{"compound": "IrAl2", "space_group": "#225", "system": "uniaxial strain ε = -1% along [111]", "method": "DFT (LDA)", "D(E) averaged from about 0.2 eV below to about 0.2 eV above EF [states/eV per atom]": 0.407, "mean Fermi velocity ⟨vF⟩ [10⁵ m/s]": 8.634, "E_strained − E_unstrained [meV atom⁻¹]": 0.729, "uniaxial stress (+ tensile, − compressive) [GPa]": -1.403}
{"compound": "VCo", "space_group": "#221", "system": "uniaxial strain ε = -1.5% along [111]", "method": "r2SCAN+SOC", "D(E) averaged from about 0.2 eV below to about 0.2 eV above EF [states/eV per atom]": 0.537, "largest atomic spin magnetic moment [μB]": 1.462, "largest magnitude of the atomic orbital moment μL [μB]": 0.038}
{"compound": "Rh8Co", "space_group": "#139", "system": "at a pressure of 4 GPa", "method": "DFT-PBEsol", "D(E) averaged from about 0.2 eV below to about 0.2 eV above EF [states/eV per atom]": 1.422, "spin polarization P close to the Fermi level [%]": 10.39}
{"compound": "tetragonal TiRh", "system": "uniaxial strain ε = -3% along [001]", "method": "HSE12s", "remark": "doubtful: the average over energy may be far from the value at the Fermi level itself, and can even change the other way", "D(E) averaged from about 0.2 eV below to about 0.2 eV above EF [states/eV per atom]": 0.802}
{"compound": "Au3Ga3Se4Te2", "system": "two-dimensional crystal, cell parameters taken from In3Ga3Se4Te2", "method": "DFT (LDA)", "D(E) averaged from about 0.2 eV below to about 0.2 eV above EF [states/eV per atom]": 0.314}
{"compound": "Ca2CrO4", "space_group": "I4/mmm", "method": "DFT (LDA)", "D(E) averaged from about 0.2 eV below to about 0.2 eV above EF [states/eV per atom]": 0.339, "spin polarization P close to the Fermi level [%]": 83.28, "largest atomic spin magnetic moment [μB]": 1.577}
{"compound": "LaPdCuZn", "space_group": "#160", "method": "HISS+SOC", "D(E) averaged from about 0.2 eV below to about 0.2 eV above EF [states/eV per atom]": 0.465, "mean Fermi velocity ⟨vF⟩ [10⁵ m/s]": 6.119}
{"compound": "Mg2AlSi2", "space_group": "#71", "method": "DFT-PBEsol", "D(E) averaged from about 0.2 eV below to about 0.2 eV above EF [states/eV per atom]": 0.352}
{"compound": "Rh5NiCu4", "space_group": "P3m1", "method": "hybrid DFT (HSE06)", "D(E) averaged from about 0.2 eV below to about 0.2 eV above EF [states/eV per atom]": 0.793}
{"compound": "CsCl-type PdAl", "system": "uniaxial strain ε = -1% along [111]", "method": "r2SCAN+rVV10", "D(E) averaged from about 0.2 eV below to about 0.2 eV above EF [states/eV per atom]": 0.297, "mean Fermi velocity ⟨vF⟩ [10⁵ m/s]": 11.01, "E_strained − E_unstrained [meV atom⁻¹]": 1.164, "uniaxial stress (+ tensile, − compressive) [GPa]": -2.712}
{"compound": "Ti6PtIn", "space_group": "#200", "system": "at a pressure of 1.5 GPa", "method": "SCAN+rVV10", "D(E) averaged from about 0.2 eV below to about 0.2 eV above EF [states/eV per atom]": 1.035}
{"compound": "A15 V3Al", "method": "DFT (r2SCAN)", "remark": "doubtful: the cell's symmetry or starting geometry may have kept it from a lower structure", "D(E) averaged from about 0.2 eV below to about 0.2 eV above EF [states/eV per atom]": 1.823}
{"compound": "Rh5Ni", "space_group": "#123", "method": "DFT (LDA)", "D(E) averaged from about 0.2 eV below to about 0.2 eV above EF [states/eV per atom]": 1.453}
{"compound": "Hf2ZrCo", "space_group": "#36", "system": "uniaxial strain ε = -0.8% along [100]", "method": "r2SCAN+rVV10", "D(E) averaged from about 0.2 eV below to about 0.2 eV above EF [states/eV per atom]": 1.168}
{"compound": "ordered Sr0.25Ca0.75Cu", "space_group": "#156", "system": "ε = +2% along [1-100], all other strain components zero", "method": "BEEF-vdW", "D(E) averaged from about 0.2 eV below to about 0.2 eV above EF [states/eV per atom]": 0.554}
{"compound": "RhAlCu2", "space_group": "#25", "system": "-3% biaxial strain parallel to (001), zero out-of-plane strain", "method": "hybrid DFT (HSE06)", "D(E) averaged from about 0.2 eV below to about 0.2 eV above EF [states/eV per atom]": 0.272, "E_strained − E_unstrained [meV atom⁻¹]": 29.41, "average of the two in-plane principal stresses (tension taken as positive) [GPa]": -12.94}